Simulation summary

We ran r2SCAN meta-GGA on Ga2SnTe (No. 122) and found that its enthalpy of formation is -0.19 eV atom⁻¹.
We ran PET-MAD-S 1.6 (machine-learned potential) on MgPt2Ga (P4/mmm) and found that its enthalpy of formation is -0.81 eV atom⁻¹.
We ran r2SCAN+SOC on MgSn2ZnTe4 (No. 12) (remark: doubtful: it includes the strain energy of another functional's geometry) and found that its enthalpy of formation is -0.39 eV atom⁻¹.
We ran HSE06 hybrid DFT on InCu3O2 (No. 166) (remark: doubtful: it includes the strain energy of another functional's geometry) and found that its enthalpy of formation is -0.45 eV atom⁻¹.
We ran RPA@r2SCAN on SrCaS2 (R-3m) and found that its enthalpy of formation is -2.53 eV atom⁻¹.
When WZrO4 (No. 44) is calculated with SOGGA, the enthalpy of formation is -2.26 eV atom⁻¹.
When RbAuC2 (No. 131) is calculated with HSE06 hybrid DFT, the enthalpy of formation is 0.16 eV atom⁻¹.
When Ti2PtNiCu2Al2 (No. 115) is calculated with SCAN, the enthalpy of formation is -0.76 eV atom⁻¹.
We ran TPSS on Ti2NiB2 (No. 127) and found that its enthalpy of formation is -0.76 eV atom⁻¹.
We ran optB88-vdW on ScPtCuIn (No. 216) and found that its enthalpy of formation is -0.68 eV atom⁻¹.
When TiNb2Ru3 (No. 123) is calculated with r2SCAN meta-GGA, the enthalpy of formation is -0.44 eV atom⁻¹.
When LaPt2Ga (R-3m) is calculated with GGA-PBEsol, the enthalpy of formation is -0.96 eV atom⁻¹.
When TiSeHI (No. 160) is calculated with rVV10, the enthalpy of formation is -0.79 eV atom⁻¹.
When Hg3Se2Te (No. 25) is calculated with DFT-LDA, the enthalpy of formation is -0.17 eV atom⁻¹.
We ran PET-MAD-S 1.6 (machine-learned potential) on AlSc2Hf (No. 123) and found that its enthalpy of formation is -0.22 eV atom⁻¹.
When Sc3CoNi2 (P4/mmm) is calculated with BLYP, the enthalpy of formation is -0.55 eV atom⁻¹.
When Ti2SiN (No. 166) is calculated with HSE06 hybrid DFT, the enthalpy of formation is -1.16 eV atom⁻¹.
When LuZnGa5 (P4/mmm) is calculated with SevenNet-0 (machine-learned potential), the enthalpy of formation is -0.27 eV atom⁻¹.
We ran r2SCAN meta-GGA on Rb2PbSe2O8 (No. 166) and found that its enthalpy of formation is -1.33 eV atom⁻¹.
We ran r2SCAN+SOC on VTa2NbC4 (No. 65) (remark: doubtful: it includes the strain energy of another functional's geometry) and found that its enthalpy of formation is -0.67 eV atom⁻¹.
When SrMg5 (No. 191) is calculated with DFT-LDA, the enthalpy of formation is -0.07 eV atom⁻¹.
When Ba2OsH6 (No. 225) is calculated with RPA@r2SCAN, the enthalpy of formation is -0.57 eV atom⁻¹.
When Ca2SeH2 (P-3m1) is calculated with MACE-MPA-0 (machine-learned potential), the enthalpy of formation is -1.16 eV atom⁻¹.
When FeAl2Si (No. 194) is calculated with HSE06 hybrid DFT, the enthalpy of formation is -0.05 eV atom⁻¹.
We ran HSE06 hybrid DFT on Ru3CuAl2 (P4/mmm) and found that its enthalpy of formation is -0.31 eV atom⁻¹.
We ran vdW-DF-C09 on Ta4CN (No. 164) and found that its enthalpy of formation is -0.92 eV atom⁻¹.
We ran r2SCAN meta-GGA on La6N2O2Se3S (No. 8) and found that its enthalpy of formation is -2.60 eV atom⁻¹.
When Ni2CuPb (No. 139) is calculated with PET-OMat-S (machine-learned potential), the enthalpy of formation is 0.17 eV atom⁻¹.
When Ba2OsO6 (No. 164) is calculated with RPA@r2SCAN, the enthalpy of formation is -2.08 eV atom⁻¹.
We ran r2SCAN meta-GGA on CGe3 (P-4m2) and found that its enthalpy of formation is 0.53 eV atom⁻¹.
We ran r2SCAN meta-GGA on CaCoGeSi2 (No. 107) and found that its enthalpy of formation is -0.41 eV atom⁻¹.
We ran r2SCAN meta-GGA on HfWTi2C4 (No. 47) and found that its enthalpy of formation is -0.82 eV atom⁻¹.